Crystal; Space group; Case; Method; Remark; Result
C5H4N2O3Te2; P-1; under 2 GPa; HSE06+D3; -; calculated lowest direct bandgap 2.627 eV
BaCu3O4; Cmmm; uniaxially strained by +2.25% along [001]; DFT-PBEsol; -; "near-Fermi-level density of states (DOS, window half-width ≈ 0.2 eV) 0.337 states/eV per atom; electron spin polarization in an energy window around EF 1.37 %; uniaxial stress (+ tensile, − compressive) 1.312 GPa"
murdochite-type Mg6MnO8; -; [001] axis strained by +1%, remaining dimensions unchanged; PBE0-1/3; -; net magnetization 0.20 Bohr magnetons per atom
Cd2Hg3S5; R3m; -1.2% uniaxial strain along [1-100]; DFT-HSE06; -; "calculated lowest direct bandgap 0.921 eV; strain energy per atom 0.626 meV per atom; uniaxial stress (+ tensile, − compressive) -0.617 GPa"
Ag4Co3IrTe8; R-3m; -2% biaxial strain in the (0001) plane; PBEsol+DMFT; -; "max. long-lived d moment (PM state) 0.182 μ_B; maximum short-time (τ = 0) d-shell moment 1.311 μ_B; quasiparticle mass enhancement 1.186"
ordered Hg0.75Zn0.25S0.5Te0.5; P3m1; -; OFR2; -; ΔEf -0.26 eV/atom
CoPt3Cu4; C2/m; -; SevenNet-l3i5 (machine-learned potential); -; ΔEf -0.09 eV/atom
C3H6N8O; P2_1/c; under 4 GPa; HSE06+D3(BJ); -; calculated bandgap energy 4.03 eV
Sr2AgBi; Pm-3m; -; DFT-PBEsol; doubtful; E − E(Fm-3m ordering) 73.54 meV per atom
Co3CuNi4; P4/mmm; -; PBEsol+DMFT; -; "max. long-lived d moment (PM state) 1.049 μ_B; maximum short-time (τ = 0) d-shell moment 1.673 μ_B; quasiparticle mass enhancement 2.440"
CdTaNO2; P4mm; -; SevenNet-l3i5 (machine-learned potential); without LO-TO splitting; highest optical phonon frequency at Γ 807 cm⁻¹
Sc3Ga; P6_3/mmc; -; DFT-r2SCAN; -; near-Fermi-level density of states (DOS, window half-width ≈ 0.2 eV) 1.602 states/eV per atom
Sr2Bi2O7; C2/m; at the lattice parameters of Ba2Bi2O7; DFT-r2SCAN; -; optical transition energy (median) 5.221 eV
TiNbMo3Al3; Pmm2; +3% shear strain between [100] and [001]; v2-sregTM; -; calculated bandgap energy 0.00 eV
Mo4Co3Ir3; P3m1; -; MACE-MPA-0 (machine-learned potential); -; ΔEf 0.11 eV/atom
C11b MoGe2; -; uniaxially strained by +3% along [100]; vdW-DF-cx; -; "near-Fermi-level density of states (DOS, window half-width ≈ 0.2 eV) 0.256 states/eV per atom; mean Fermi velocity ⟨vF⟩ 3.806 10⁵ m/s; strain energy per atom 10.97 meV per atom; uniaxial stress (+ tensile, − compressive) 7.678 GPa"
Ba3Bi4O9; R32; -; MACE-MPA-0 (machine-learned potential); -; ΔEf -1.91 eV/atom
MoRuCoAl; Pmmm; -; DFT-HSE06; -; "near-Fermi-level density of states (DOS, window half-width ≈ 0.2 eV) 0.252 states/eV per atom; electron spin polarization in an energy window around EF 44.18 %; VRH shear modulus G 116.8 GPa; VRH Young's modulus 298.4 GPa; maximum spin magnetic moment on a single atom 1.802 μ_B; Voigt-Reuss-Hill Poisson ratio ν_VRH 0.277"
Mn2CoSn; F-43m; under 10 GPa; DFT-r2SCAN; -; cell volume per atom 13.9 Å^3/atom
KAuTeSe2; C2/c; -; PBEsol+D3; doubtful: the gap is so narrow that the bands may be inverted; harmonic mean of the directional hole effective masses 0.430 m_0
CsLuZnF6; P312; -; DFT-PBEsol; -; average electron effective mass 0.56 m_0
RbSrSb; P6_3/mmc; -; DFT-r2SCAN; -; ΘD (elastic) 199.8 K
Pb2Hg6Se4Te3S; Fmm2; on the lattice of Pb2Cd6Se4Te3S; DFT-HSE06; -; calculated lowest direct bandgap 0.850 eV
ZrPdCuIn; F-43m; -; DFT-r2SCAN; -; "crystallographic density Dx 9.104 g/cm3; mean distance to the closest neighbouring atom 2.814 Å; a 6.498 Å; mean distance d_avg of the 8 nearest atoms from the Zr site 2.814 Å"